the reaction Mo(acac)3(g) + 3/4 NH3(g) → Mo(s) + 3 CH3CHO(g) + 21/8 C2H4(g) + 3/4 HCN(g) + 3 CO(g) (acac: acetylacetonate) was studied in RPBE//rev-vdW-DF2 (remark: this method missed its lab check, putting depositions too far uphill), where its E_elec(products) − E_elec(reactants) equals 6.72 eV, its Gibbs free energy change at 200 °C for gaseous reactants and products each at 1 bar equals -0.04 eV, its Gibbs free energy change at 300 °C for gaseous reactants and products each at 1 bar equals -1.30 eV and its Gibbs free energy change at 400 °C for gaseous reactants and products each at 1 bar equals -2.55 eV.

Within HSE06 on r2SCAN geometries, an O atom (bonded to 1 Ga and 3 Zn; to 2 Ga and 2 Zn without the defect; 2.93 Å from the defect) at an O vacancy holding one H (charge -1; as H on metal; the missing O was bonded to 1 In and 2 Zn; nearest metals Zn at 1.2 Å, In at 1.9 Å, Zn at 2.1 Å, Ga at 3.1 Å and Zn at 3.7 Å) in amorphous InGaZnO4 with a low mass density of 5.53 g cm⁻³ (remark: such values missed their lab check; a learned potential made the glass; metals trap two of the electrons, and in HSE06 such forms are almost never as stable as charge +1; includes a lasting rearrangement of the glass) is found to have an electric quadrupole coupling constant C_Q of the O-17 nucleus of 2.44 MHz.

Tricarbonyl(trimethylenemethane)ruthenium adsorbed on a full inhibitor layer of thiophene (bound by thiophene → C4H4S*; 2.5 per nm²) on clean (0001) facet of Ru (slab cell with a surface area of 1.57 nm²) was studied in transition-state theory on optB88-vdW//r2SCAN+rVV10 (remark: not checked against measurements; with estimated vibrations), where its molecular desorption activation energy from the local Arrhenius slope at 250 °C equals 0.79 eV, its common logarithm of k_des in s⁻¹ for the molecularly adsorbed species leaving intact at 150 °C equals 8.2, its common logarithm of k_des in s⁻¹ for the molecularly adsorbed species leaving intact at 250 °C equals 10.0 and its common logarithm of k_des in s⁻¹ for the molecularly adsorbed species leaving intact at 350 °C equals 11.2.

Rh(cyclo[CCHCHCHCH]) on the Rh(111) surface was studied in rev-vdW-DF2 (remark: this method missed its lab check), where its ΔE_f (vs. Rh(s), CH4(g), H2(g)) equals 5.52 eV.

Within PBEsol ΔSCF on r2SCAN+rVV10 geometries, a C atom (bonded to 2 C, and to 3 W of the surface; one of 2 alike) of intact adsorbed 3-hexyne on uncovered (110) face of tungsten (surface concentration Γ = 0.88 nm⁻²) (remark: its lab check passed, but had no case like this) is found to have a C 1s core-level binding energy relative to E_F (calibrated against one experimental peak) of 284.27 eV.

an unsupported 6-cation-layer HfO2 (-111) slab cleaved from the monoclinic P21/c phase (adsorbate-free, 2 Sc substituted for Hf and 1 O removed per 44 Å² cell, Sc one cation layer below the outermost) was studied in LDA on r2SCAN+rVV10 geometries (remark: not checked against measurements), where its solution energy (taking up bixbyite Sc2O3 and giving off monoclinic HfO2) equals 0.692 eV per Sc and its doping-induced change in the vacuum level difference (dopant-side surface minus opposite surface) equals 0.02 eV.

Ni diffusion in bulk fcc Cu was studied in DFT-r2SCAN (remark: this method missed its lab check), where its Ni–V pair migration energy (Cu sites) equals 1.14 eV.

The reaction O-H* + HfCp(NMe2)3 → O-Hf(NMe2)3* + CpH (first ligand exchange) on α-cristobalite SiO2(101) with 4.9 Q3 silanols (single Si-OH) per nm² (lateral cell area of 1.63 nm²) was studied in rev-vdW-DF2//r2SCAN+rVV10 (remark: not checked against measurements), where its E_ads before reaction (negative = bound) equals -0.94 eV and its reaction energy ΔE, separated reactants → separated products, at the most favorable site found equals -0.94 eV.

a free-standing (112) film of 8 cation layers cut from tetragonal (P42/nmc) HfO2 (indexed on a 3.6 × 3.6 × 5.2 Å cell, with 1 × (3 O replaced by 2 N) on each face per 36 Å² cell) was studied in r2SCAN+rVV10 (remark: not checked against measurements; the film left that phase as it relaxed, and what it became depends on the search), where its layer-averaged cation Bader charge (cation layer 1, numbered from the side with the higher vacuum level) equals 2.46 e, its layer-averaged cation Bader charge (cation layer 2, numbered from the side with the higher vacuum level) equals 2.57 e, its layer-averaged cation Bader charge (cation layer 3, numbered from the side with the higher vacuum level) equals 2.64 e, its layer-averaged cation Bader charge (cation layer 4, numbered from the side with the higher vacuum level) equals 2.67 e, its layer-averaged cation Bader charge (cation layer 5, numbered from the side with the higher vacuum level) equals 2.66 e and its layer-averaged cation Bader charge (cation layer 6, numbered from the side with the higher vacuum level) equals 2.64 e.

The point defect Fe_Ge in zincblende GeSi (each chemical potential set to the energy per atom of the pure element) was studied in rev-vdW-DF2 with HSE06 band edges (remark: not checked against measurements), where its formation energy (E_F = E_g/2) equals 1.61 eV and its energetically most favorable charge state, Fermi level halfway between VBM and CBM equals 0.00 e.

Within transition-state theory on r2SCAN+rVV10, the reaction NH3(g) → NH2* + H* (dissociative adsorption; NH2 goes to the Si adatom and H to the Si rest atom) at an adatom and the nearest rest atom (bare Si and bare Si) on clean Si(111)-2×2 with adatoms (lateral cell size 1.54 nm²) (remark: this method missed its lab check on barriers; a spin crossing wasn't calculated) is found to have a log10 of the gas-surface reaction rate per available site (s⁻¹) at a reactant partial pressure of 1 Torr and 400 °C of 4.6, a log10 of the gas-surface reaction rate per available site (s⁻¹) at a reactant partial pressure of 1 Torr and 600 °C of 4.0, a log10 of the gas-surface reaction rate per available site (s⁻¹) at a reactant partial pressure of 1 Torr and 800 °C of 3.7 and a log10 of the gas-surface reaction rate per available site (s⁻¹) at a reactant partial pressure of 1 Torr and 1000 °C of 3.5.

Within rev-vdW-DF2 on r2SCAN+rVV10 geometries, Bi single atom + V_Se(top) + V_Se(bottom), same column, in free-standing 1H-MoSe2 monolayer (remark: not checked against measurements) is found to have an energy barrier for passing through the monolayer from the landing site of 2.55 eV.

Within r2SCAN + a Boltzmann size-effect model, MgPd5P [P4/mmm] ((100) top surface, current along [010], single crystal with fully diffuse surfaces) (remark: not checked against measurements; its bulk resistivity comes from a calculation that missed its lab check) is found to have a resistivity at 295 K for a film thickness of 5 nm of 27.3 micro-ohm cm, a resistivity at 295 K for a film thickness of 10 nm of 20.5 micro-ohm cm and a resistivity at 295 K for a film thickness of 20 nm of 16.7 micro-ohm cm.

Within HSE06 on r2SCAN geometries, an O atom (bonded to 2 In and 2 Ga; 3.59 Å from the defect) at an O vacancy holding one H (charge +1; as H on metal; the missing O was bonded to 2 In, 1 Ga and 1 Zn; nearest metals In at 2.1 Å, In at 2.3 Å, Ga at 2.3 Å, Zn at 3.0 Å and Zn at 3.4 Å) in non-crystalline In–Ga–Zn oxide with [In]:[Ga]:[Zn] = 2:1:3 (remark: such values missed their lab check; a learned potential made the glass; the sign means little, as η is near 1) is found to have an electric quadrupole coupling constant C_Q of the O-17 nucleus of -1.75 MHz.

Within r2SCAN+rVV10, the reaction Si-O + H2O → Si-OH + H-O of one molecule with one Si-O bond in amorphous phase of Na2Si2O5 (single representative site, bond length 1.56 Å, nearest neighbors 4 O for the attacked Si and 1 Si and 3 Na for the leaving O, whose other bonds lie at 112°, 113° and 144° to the breaking bond) (remark: a learned potential made the glass; the attacked bond doesn't fully break) is found to have a calculated HOMO–LUMO gap of the transition-state cell at Γ of 4.09 eV and a calculated product-state energy gap of the cell at the Gamma point of 4.11 eV.

Within HSE06 on r2SCAN geometries, an O atom (bonded to 1 In, 1 Ga and 2 Zn; 3.42 Å from the defect) at an O vacancy (charge +2; the missing O was bonded to 1 In and 3 Zn; nearest metals Zn at 2.0 Å, Zn at 2.0 Å, Zn at 2.3 Å, In at 2.4 Å and In at 3.3 Å) in amorphous In-Ga-Zn oxide (In:Ga:Zn = 1:1:2) (remark: such values missed their lab check; a learned potential made the glass; includes a lasting rearrangement of the glass) is found to have an electric quadrupole coupling constant C_Q of the O-17 nucleus of 3.22 MHz.